Relaxed structures from a DFT study of interstitial B at the C core of the Frank partial of vacancy type in SiC (P63mc)

They can include metastable forms and reference structures, such as a clean host or a free molecule. Learned potentials proposed many of the starting structures, and made any amorphous part.

The defect in the dipole's cell (BC360Si360, charge -1), relaxed in r2SCAN:
721
Lattice="15.9459 -19.0004 0.0069 16.0182 19.0004 0.1043 0 0 12.3107" pbc="T T T"
Si 17.7 -13.539 0.03
C 17.713 -11.622 0.041
C 15.942 -9.072 0.034
Si 5.375 2.968 0.034
C 5.361 4.92 0.045
Si 21.261 -10.865 0.063
C 21.258 -8.98 0.062
Si 19.478 -8.423 0.055
Si 24.804 -8.038 0.068
C 19.491 -6.537 0.066
Si 15.995 -5.931 0.051
Si 21.244 -5.859 0.073
C 16.052 -4.062 0.075
C 21.262 -3.994 0.087
Si 12.579 -3.358 0.055
Si 17.809 -3.436 0.09
C 17.889 -1.563 0.123
C 12.741 -1.531 0.119
Si 11.036 -0.898 0.134
Si 16.149 -0.938 0.118
Si 21.363 -0.911 0.138
C 16.124 0.927 0.145
Si 9.199 1.037 0.114
Si 14.383 1.541 0.139
C 8.967 2.88 0.1
C 14.283 3.402 0.119
C 19.483 3.422 0.136
Si 10.721 3.741 0.114
Si 21.239 3.99 0.136
Si 16.021 4.053 0.122
C 10.681 5.601 0.097
Si 7.107 5.76 0.072
C 21.268 5.849 0.102
C 16.003 5.928 0.106
Si 12.45 6.369 0.099
Si 17.764 6.573 0.105
C 7.124 7.667 0.069
C 12.467 8.249 0.087
C 17.768 8.467 0.089
Si 10.659 8.679 0.08
Si 15.992 9.08 0.087
C 10.667 10.562 0.067
C 11.027 0.897 0.176
Si 19.533 1.552 0.195
C 21.27 0.917 0.285
B 7.523 -0.178 0.641
C 8.038 -3.35 1.404
C 25.256 0.462 1.353
C 16.769 -16.74 1.527
C 13.225 -14.039 1.524
Si 15.022 -13.484 1.544
C 9.728 -11.11 1.521
Si 13.285 -10.829 1.544
C 7.949 -8.406 1.496
Si 11.525 -8.167 1.529
C 11.547 -6.294 1.53
C 6.186 -5.672 1.492
Si 8.001 -5.231 1.46
Si 9.853 -3.078 1.547
C 2.665 -2.87 1.484
Si 4.526 -2.259 1.488
Si 24.233 -1.103 1.54
C 4.447 -0.283 1.534
Si 0.784 0.335 1.494
Si 27.18 0.53 1.498
Si 2.648 2.901 1.549
C 18.605 -14.176 1.57
Si 20.389 -13.478 1.596
C 15.04 -11.568 1.56
C 20.395 -11.557 1.598
Si 18.602 -10.978 1.584
C 18.602 -9.082 1.589
C 13.276 -8.942 1.551
C 23.929 -8.741 1.606
Si 16.834 -8.451 1.578
Si 22.124 -8.294 1.604
C 16.856 -6.565 1.591
C 22.126 -6.428 1.61
Si 18.619 -5.931 1.606
Si 13.358 -5.848 1.566
Si 23.874 -5.707 1.603
C 18.66 -4.059 1.626
C 13.431 -4.002 1.592
C 23.851 -3.887 1.598
Si 15.205 -3.425 1.615
Si 20.407 -3.4 1.633
Si 25.504 -2.975 1.596
C 29.115 -2.932 1.581
C 30.886 -0.301 1.579
C 27.356 2.519 1.582
Si 29.177 3.027 1.606
Si 8.014 3.335 1.639
Si 23.868 3.798 1.579
C 8.017 5.236 1.625
C 23.925 5.642 1.592
C 13.363 5.833 1.641
C 18.634 5.932 1.647
Si 25.746 5.997 1.61
Si 9.768 6.096 1.633
Si 15.118 6.533 1.642
Si 20.409 6.51 1.639
C 9.795 7.981 1.622
Si 7.981 8.381 1.61
C 15.122 8.421 1.628
C 20.416 8.392 1.621
Si 23.991 8.714 1.608
Si 13.328 8.938 1.624
Si 18.657 9.085 1.625
C 13.323 10.84 1.609
C 18.651 10.986 1.613
Si 11.516 11.297 1.604
Si 22.213 11.421 1.609
Si 16.87 11.643 1.61
C 11.503 13.214 1.594
C 16.86 13.568 1.598
Si 13.227 14.089 1.59
Si 18.668 14.198 1.599
Si 14.98 16.759 1.581
C 15.309 -1.56 1.653
C 20.499 -1.541 1.67
C 10.031 -1.251 1.674
Si 13.583 -0.93 1.655
Si 18.74 -0.935 1.669
Si 6.149 0.601 1.698
C 13.566 0.915 1.678
C 18.692 0.929 1.722
Si 11.818 1.487 1.695
Si 16.952 1.56 1.69
C 6.252 2.506 1.651
C 11.665 3.307 1.657
C 16.886 3.437 1.665
C 22.083 3.36 1.68
Si 13.397 3.979 1.656
Si 18.632 4.056 1.67
C 8.831 -0.221 1.783
Si 22.161 1.516 1.864
C 7.411 -0.714 2.128
Si 24.472 1.274 2.836
C 14.027 -16.689 3.039
Si 8.86 -7.879 3.032
C 8.866 -6.003 3.001
Si 5.353 -4.913 3.031
C 5.389 -2.957 3.026
Si 7.248 -2.416 3.017
C 1.689 -0.306 3.043
Si 15.858 -16.089 3.064
C 15.903 -14.164 3.083
Si 17.7 -13.538 3.107
Si 12.375 -13.302 3.063
C 17.714 -11.62 3.119
C 12.383 -11.393 3.079
Si 15.94 -10.964 3.103
Si 21.259 -10.863 3.143
Si 10.637 -10.583 3.063
C 15.942 -9.072 3.111
C 21.256 -8.979 3.14
C 10.612 -8.701 3.064
Si 14.185 -8.373 3.096
Si 19.477 -8.422 3.133
Si 24.803 -8.037 3.145
C 14.214 -6.499 3.107
C 19.49 -6.537 3.143
C 24.807 -6.166 3.141
Si 15.994 -5.931 3.13
Si 10.688 -5.61 3.066
Si 26.529 -5.268 3.139
C 10.761 -3.759 3.086
Si 12.583 -3.365 3.13
Si 22.999 -3.313 3.135
C 26.498 -3.339 3.133
Si 28.162 -2.334 3.114
C 23.161 -1.417 3.109
C 28.052 -0.271 3.06
Si 3.522 0.34 3.082
Si 29.949 0.357 3.108
C 3.551 2.281 3.103
C 24.688 3.091 3.098
Si 26.534 3.321 3.127
C 26.594 5.241 3.148
Si 23.067 6.326 3.141
C 23.073 8.196 3.146
C 10.667 10.562 3.145
C 21.311 10.846 3.147
C 15.98 10.985 3.149
Si 14.181 11.553 3.145
Si 19.554 11.603 3.149
C 14.156 13.495 3.131
C 19.555 13.528 3.139
Si 15.942 14.195 3.133
C 15.911 16.124 3.122
Si 17.742 16.766 3.129
Si 21.244 -5.859 3.15
C 16.051 -4.062 3.154
C 21.263 -3.994 3.165
Si 17.809 -3.436 3.168
C 17.888 -1.563 3.203
C 12.742 -1.538 3.186
Si 11.038 -0.914 3.207
Si 16.147 -0.939 3.199
Si 21.364 -0.911 3.216
C 11.037 0.883 3.233
C 16.121 0.927 3.225
Si 9.215 0.967 3.247
Si 14.379 1.54 3.218
C 8.953 2.834 3.175
Si 5.34 3.034 3.174
C 14.282 3.401 3.198
C 19.484 3.422 3.214
Si 10.713 3.723 3.19
Si 21.24 3.991 3.214
Si 16.021 4.053 3.2
C 5.343 4.96 3.155
C 10.675 5.59 3.175
Si 7.102 5.769 3.161
C 21.268 5.85 3.18
C 16.003 5.927 3.184
Si 12.447 6.364 3.177
Si 17.764 6.573 3.183
C 7.122 7.672 3.151
C 12.466 8.246 3.164
C 17.768 8.467 3.166
Si 10.659 8.679 3.159
Si 21.322 8.958 3.156
Si 15.992 9.08 3.164
Si 19.534 1.552 3.273
C 21.271 0.917 3.363
C 25.256 0.462 4.43
Si 8.019 -5.296 4.531
C 8.087 -3.464 4.465
C 16.754 -16.74 4.608
C 13.225 -14.04 4.601
Si 15.023 -13.485 4.622
C 15.041 -11.569 4.638
C 9.728 -11.111 4.599
Si 13.285 -10.83 4.622
C 13.276 -8.942 4.629
C 7.952 -8.406 4.577
Si 11.524 -8.168 4.609
C 11.545 -6.294 4.613
Si 13.357 -5.848 4.646
C 6.188 -5.684 4.568
Si 9.872 -3.086 4.624
C 2.633 -2.885 4.564
Si 4.475 -2.273 4.561
Si 24.234 -1.103 4.617
C 4.395 -0.323 4.626
Si 0.75 0.333 4.573
Si 27.18 0.53 4.575
Si 2.628 2.907 4.633
C 18.596 -14.169 4.653
Si 20.374 -13.451 4.684
C 20.387 -11.54 4.683
Si 18.598 -10.971 4.664
C 18.599 -9.078 4.667
C 23.929 -8.741 4.685
Si 16.833 -8.45 4.656
Si 22.124 -8.295 4.682
C 16.856 -6.564 4.668
C 22.126 -6.428 4.688
Si 18.619 -5.931 4.683
Si 23.874 -5.707 4.68
C 18.661 -4.06 4.703
C 13.428 -4.001 4.674
C 23.851 -3.887 4.676
Si 15.202 -3.425 4.695
Si 20.407 -3.4 4.71
Si 25.504 -2.975 4.673
C 29.111 -2.935 4.659
C 15.298 -1.56 4.733
C 20.501 -1.541 4.748
C 10.043 -1.251 4.739
Si 13.567 -0.933 4.736
Si 18.742 -0.935 4.746
C 30.867 -0.303 4.656
C 6.286 2.397 4.69
C 27.356 2.518 4.659
Si 29.177 3.026 4.683
Si 8.008 3.302 4.715
C 11.658 3.296 4.733
C 16.888 3.437 4.742
Si 23.868 3.798 4.656
Si 13.391 3.975 4.733
Si 18.632 4.056 4.748
C 8.017 5.22 4.699
C 23.925 5.641 4.669
C 13.36 5.829 4.718
C 18.634 5.932 4.724
Si 25.747 5.996 4.688
Si 9.765 6.089 4.71
Si 15.116 6.531 4.719
Si 20.409 6.51 4.716
C 9.795 7.977 4.699
Si 7.981 8.381 4.689
C 15.121 8.419 4.705
C 20.416 8.391 4.699
Si 23.992 8.713 4.687
Si 13.327 8.936 4.701
Si 18.657 9.084 4.701
C 13.323 10.838 4.686
C 18.65 10.984 4.688
Si 11.515 11.296 4.682
Si 22.209 11.414 4.685
Si 16.867 11.639 4.687
C 11.502 13.213 4.671
C 16.853 13.562 4.675
Si 13.224 14.087 4.667
Si 18.656 14.19 4.675
Si 14.972 16.756 4.658
C 8.8 -0.209 4.771
C 13.554 0.912 4.758
C 18.693 0.929 4.8
Si 11.799 1.473 4.773
Si 16.954 1.561 4.766
C 22.083 3.359 4.758
C 7.432 -0.893 4.883
Si 22.162 1.516 4.942
Si 6.123 0.414 5.079
Si 7.258 -2.538 5.871
Si 24.472 1.274 5.914
C 14.023 -16.691 6.119
Si 15.852 -16.09 6.146
Si 12.375 -13.303 6.141
Si 10.637 -10.585 6.141
C 10.612 -8.703 6.144
Si 8.86 -7.881 6.119
C 8.864 -6.004 6.095
Si 5.342 -4.93 6.1
C 5.38 -2.976 6.075
C 1.644 -0.314 6.118
C 28.048 -0.272 6.14
Si 3.456 0.322 6.145
C 15.899 -14.165 6.164
Si 17.695 -13.537 6.188
C 17.711 -11.619 6.198
C 12.383 -11.394 6.157
Si 15.939 -10.964 6.182
Si 21.26 -10.862 6.223
C 15.942 -9.072 6.189
C 21.257 -8.978 6.219
Si 14.186 -8.374 6.174
Si 19.477 -8.422 6.211
Si 24.804 -8.038 6.224
C 14.216 -6.5 6.185
C 19.49 -6.537 6.221
C 24.807 -6.167 6.219
Si 15.995 -5.931 6.207
Si 21.245 -5.859 6.228
Si 10.686 -5.607 6.15
Si 26.528 -5.269 6.217
C 16.053 -4.063 6.231
C 21.263 -3.994 6.243
C 10.754 -3.75 6.176
Si 12.578 -3.361 6.214
Si 17.81 -3.436 6.245
Si 22.999 -3.313 6.213
C 26.497 -3.34 6.211
Si 28.16 -2.335 6.193
C 23.162 -1.417 6.187
Si 29.942 0.356 6.19
C 3.541 2.271 6.173
Si 5.349 3.01 6.215
C 24.688 3.09 6.176
Si 26.535 3.321 6.205
C 5.344 4.944 6.214
C 26.594 5.24 6.226
Si 7.104 5.759 6.234
Si 23.067 6.324 6.218
C 7.122 7.666 6.226
C 12.465 8.244 6.242
C 23.073 8.194 6.224
C 17.767 8.466 6.243
Si 10.658 8.676 6.236
Si 21.321 8.956 6.235
Si 15.991 9.078 6.241
C 10.667 10.56 6.222
C 21.31 10.843 6.226
C 15.979 10.982 6.227
Si 14.179 11.55 6.222
Si 19.55 11.597 6.226
C 14.152 13.492 6.209
C 19.547 13.518 6.214
Si 15.936 14.19 6.211
C 15.897 16.118 6.202
Si 17.72 16.757 6.205
C 17.889 -1.563 6.278
C 12.719 -1.533 6.274
Si 11.001 -0.913 6.287
Si 16.148 -0.938 6.273
Si 21.364 -0.911 6.294
Si 9.154 0.926 6.324
C 10.998 0.881 6.315
C 16.122 0.927 6.299
Si 14.379 1.54 6.291
C 8.948 2.821 6.254
C 14.283 3.401 6.273
C 19.484 3.422 6.292
Si 10.703 3.714 6.266
Si 21.24 3.99 6.292
Si 16.02 4.053 6.276
C 10.673 5.585 6.251
C 21.268 5.849 6.257
C 16.002 5.927 6.261
Si 12.445 6.361 6.254
Si 17.764 6.573 6.26
C 21.271 0.917 6.441
Si 19.534 1.552 6.351
C 8.035 -3.364 7.517
Si 6.079 0.442 7.464
C 25.255 0.462 7.509
C 6.184 -5.679 7.643
Si 7.999 -5.25 7.602
C 2.63 -2.894 7.634
Si 4.466 -2.281 7.624
C 16.754 -16.742 7.688
C 18.597 -14.175 7.73
C 13.224 -14.04 7.68
Si 15.021 -13.485 7.701
C 15.039 -11.568 7.716
C 9.728 -11.112 7.677
Si 18.6 -10.976 7.742
Si 13.285 -10.83 7.7
C 18.601 -9.081 7.745
C 13.276 -8.942 7.707
Si 16.834 -8.451 7.734
C 7.947 -8.412 7.655
Si 11.526 -8.169 7.686
C 16.857 -6.565 7.746
C 11.549 -6.295 7.689
Si 13.36 -5.848 7.722
C 13.433 -4.002 7.749
Si 9.845 -3.054 7.701
C 29.109 -2.936 7.738
Si 24.233 -1.103 7.695
C 4.343 -0.337 7.681
C 30.865 -0.305 7.741
Si 0.747 0.331 7.66
Si 27.178 0.529 7.654
C 27.354 2.518 7.738
Si 2.632 2.901 7.71
Si 23.868 3.797 7.734
C 23.925 5.641 7.748
C 11.501 13.212 7.75
Si 13.223 14.086 7.746
Si 18.652 14.183 7.749
Si 14.969 16.755 7.739
Si 20.382 -13.473 7.76
C 20.391 -11.554 7.759
C 23.93 -8.742 7.762
Si 22.124 -8.294 7.76
C 22.127 -6.428 7.766
Si 18.62 -5.931 7.761
Si 23.874 -5.707 7.758
C 18.66 -4.059 7.781
C 23.852 -3.887 7.754
Si 15.206 -3.425 7.771
Si 20.407 -3.4 7.788
Si 25.505 -2.976 7.752
C 15.304 -1.56 7.805
C 20.5 -1.54 7.825
C 9.98 -1.22 7.849
Si 13.577 -0.93 7.804
Si 18.74 -0.935 7.824
C 13.557 0.914 7.826
Si 11.804 1.479 7.837
Si 16.951 1.56 7.843
C 6.268 2.415 7.761
Si 29.175 3.026 7.763
Si 8.007 3.297 7.785
C 11.661 3.3 7.805
C 16.886 3.437 7.819
C 22.083 3.359 7.836
Si 13.393 3.975 7.808
Si 18.632 4.056 7.825
C 8.017 5.216 7.776
C 13.361 5.83 7.795
C 18.633 5.932 7.802
Si 25.747 5.995 7.766
Si 9.765 6.086 7.786
Si 15.116 6.531 7.796
Si 20.408 6.509 7.794
C 9.795 7.975 7.776
Si 7.981 8.379 7.765
C 15.121 8.419 7.783
C 20.415 8.39 7.777
Si 23.99 8.71 7.765
Si 13.327 8.935 7.778
Si 18.656 9.082 7.779
C 13.322 10.837 7.764
C 18.648 10.981 7.767
Si 11.515 11.296 7.759
Si 22.211 11.413 7.761
Si 16.865 11.637 7.764
C 16.849 13.558 7.752
C 8.745 -0.118 7.938
C 18.692 0.929 7.877
Si 22.161 1.516 8.02
C 7.293 -0.581 8.467
Si 7.209 -2.51 8.976
Si 24.472 1.274 8.992
C 14.024 -16.69 9.198
Si 15.855 -16.09 9.224
C 15.9 -14.164 9.242
Si 12.374 -13.302 9.219
C 12.382 -11.393 9.235
Si 10.636 -10.583 9.218
C 10.611 -8.701 9.22
Si 8.859 -7.877 9.188
C 8.864 -5.996 9.153
Si 10.687 -5.604 9.218
Si 5.338 -4.939 9.177
C 10.756 -3.748 9.234
C 5.368 -2.987 9.151
C 1.672 -0.313 9.201
C 28.049 -0.272 9.22
Si 3.502 0.321 9.215
C 3.551 2.264 9.249
Si 17.697 -13.538 9.265
C 17.712 -11.621 9.276
Si 15.939 -10.964 9.26
Si 21.26 -10.865 9.299
C 15.942 -9.072 9.267
C 21.258 -8.98 9.296
Si 14.186 -8.373 9.252
Si 19.478 -8.423 9.288
Si 24.804 -8.038 9.301
C 14.215 -6.499 9.263
C 19.491 -6.537 9.299
C 24.807 -6.167 9.297
Si 15.995 -5.931 9.285
Si 21.245 -5.858 9.306
Si 26.529 -5.269 9.295
C 16.052 -4.062 9.309
C 21.263 -3.994 9.32
Si 12.583 -3.36 9.283
Si 17.809 -3.436 9.323
Si 22.999 -3.313 9.291
C 26.498 -3.339 9.29
Si 28.16 -2.335 9.272
C 12.744 -1.535 9.337
C 23.161 -1.417 9.264
Si 11.04 -0.903 9.349
Si 29.944 0.356 9.272
C 8.964 2.83 9.33
Si 5.363 2.977 9.289
C 24.687 3.091 9.254
Si 26.534 3.321 9.283
Si 10.714 3.719 9.341
C 5.352 4.925 9.297
C 26.593 5.24 9.304
C 10.677 5.587 9.328
Si 7.104 5.758 9.308
C 21.268 5.849 9.335
C 16.002 5.927 9.339
Si 23.067 6.325 9.297
Si 12.448 6.363 9.331
Si 17.763 6.572 9.338
C 7.122 7.665 9.303
C 12.466 8.245 9.32
C 23.072 8.194 9.303
C 17.767 8.466 9.321
Si 10.659 8.677 9.313
Si 21.321 8.957 9.313
Si 15.991 9.078 9.319
C 10.667 10.561 9.3
C 21.31 10.845 9.303
C 15.979 10.982 9.306
Si 14.18 11.551 9.3
Si 19.548 11.595 9.303
C 14.154 13.493 9.287
C 19.544 13.516 9.29
Si 15.938 14.191 9.289
C 15.905 16.119 9.28
Si 17.731 16.759 9.284
C 17.888 -1.563 9.356
Si 16.146 -0.938 9.35
Si 21.364 -0.911 9.371
C 11.046 0.892 9.392
C 16.118 0.927 9.377
Si 9.221 0.96 9.401
Si 14.375 1.54 9.368
Si 19.534 1.552 9.428
C 14.281 3.401 9.351
C 19.483 3.422 9.369
Si 21.239 3.99 9.369
Si 16.02 4.052 9.354
C 21.27 0.917 9.518
Si 6.337 0.251 10.498
C 8.06 -3.395 10.565
C 25.255 0.462 10.587
C 7.951 -8.402 10.731
C 6.186 -5.676 10.72
Si 8.009 -5.266 10.666
C 2.646 -2.888 10.714
Si 4.488 -2.292 10.702
C 4.489 -0.339 10.708
Si 0.767 0.333 10.735
Si 27.179 0.53 10.733
C 16.762 -16.74 10.764
C 18.6 -14.175 10.805
C 13.224 -14.039 10.758
Si 15.022 -13.484 10.779
Si 20.384 -13.473 10.83
C 15.039 -11.568 10.794
C 20.392 -11.554 10.834
C 9.727 -11.11 10.754
Si 18.601 -10.977 10.818
Si 13.284 -10.829 10.778
C 18.601 -9.081 10.822
C 13.275 -8.941 10.784
C 23.929 -8.742 10.84
Si 16.834 -8.451 10.811
Si 22.124 -8.295 10.837
Si 11.523 -8.166 10.763
C 16.857 -6.565 10.824
C 22.126 -6.428 10.843
C 11.544 -6.291 10.764
Si 18.62 -5.931 10.838
Si 13.357 -5.846 10.8
Si 23.874 -5.707 10.836
C 13.428 -3.998 10.826
C 23.851 -3.887 10.831
Si 15.204 -3.424 10.849
Si 9.873 -3.062 10.765
Si 25.504 -2.975 10.83
C 29.114 -2.934 10.816
Si 24.233 -1.103 10.773
C 30.876 -0.302 10.819
C 6.329 2.323 10.809
C 27.355 2.519 10.816
Si 2.64 2.902 10.78
Si 29.176 3.027 10.841
Si 23.868 3.798 10.812
C 8.018 5.223 10.849
C 23.925 5.641 10.825
Si 25.746 5.997 10.844
Si 7.982 8.379 10.841
Si 23.991 8.715 10.843
C 13.323 10.839 10.842
C 18.649 10.983 10.846
Si 11.516 11.297 10.837
Si 22.211 11.416 10.84
Si 16.866 11.639 10.842
C 11.503 13.213 10.828
C 16.854 13.562 10.83
Si 13.226 14.088 10.824
Si 18.658 14.186 10.829
Si 14.977 16.758 10.818
C 18.661 -4.06 10.858
Si 20.407 -3.4 10.865
C 15.302 -1.559 10.885
C 20.5 -1.54 10.903
C 10.084 -1.235 10.902
Si 13.573 -0.931 10.887
Si 18.741 -0.935 10.901
C 13.562 0.914 10.913
Si 11.813 1.483 10.928
Si 16.952 1.56 10.92
Si 8.02 3.308 10.853
C 11.663 3.304 10.889
C 16.886 3.437 10.897
C 22.082 3.359 10.914
Si 13.395 3.978 10.888
Si 18.632 4.056 10.903
C 13.363 5.832 10.874
C 18.633 5.932 10.88
Si 9.769 6.091 10.862
Si 15.117 6.532 10.875
Si 20.408 6.51 10.872
C 9.796 7.978 10.853
C 15.122 8.42 10.861
C 20.416 8.392 10.855
Si 13.328 8.937 10.856
Si 18.656 9.083 10.858
C 8.903 -0.174 10.95
C 18.692 0.929 10.954
Si 22.161 1.516 11.098
C 7.541 -0.758 11.5
Si 7.272 -2.59 12.061
Si 24.471 1.274 12.07
C 8.856 -5.979 12.24
C 5.397 -2.973 12.233
C 14.028 -16.689 12.274
Si 15.859 -16.089 12.299
C 15.902 -14.164 12.318
Si 12.374 -13.301 12.296
C 12.381 -11.391 12.312
Si 15.94 -10.965 12.337
Si 10.635 -10.58 12.296
C 10.609 -8.697 12.297
Si 14.186 -8.373 12.329
Si 8.856 -7.866 12.27
C 14.215 -6.499 12.339
Si 10.684 -5.602 12.299
Si 5.345 -4.931 12.262
C 10.753 -3.749 12.318
Si 28.163 -2.333 12.349
C 23.161 -1.417 12.342
C 1.719 -0.306 12.263
C 28.052 -0.271 12.297
Si 3.573 0.338 12.275
Si 29.95 0.357 12.347
C 3.571 2.27 12.315
C 24.687 3.091 12.332
C 24.807 -6.166 12.374
Si 26.529 -5.268 12.372
Si 22.999 -3.313 12.368
C 26.499 -3.338 12.367
Si 26.534 3.321 12.36
C 26.593 5.241 12.382
Si 23.067 6.326 12.374
C 23.073 8.195 12.379
Si 21.322 8.959 12.39
C 21.312 10.848 12.382
C 15.981 10.985 12.384
Si 14.181 11.553 12.379
Si 19.551 11.599 12.382
C 14.158 13.496 12.365
C 19.551 13.523 12.369
Si 15.944 14.196 12.367
C 15.916 16.126 12.357
Si 17.751 16.766 12.363
